Compound, Space group, Theory, net magnetic moment μ [μB per atom]
Ti₅V₃O₁₆, No. 1, HSE12s, 0.12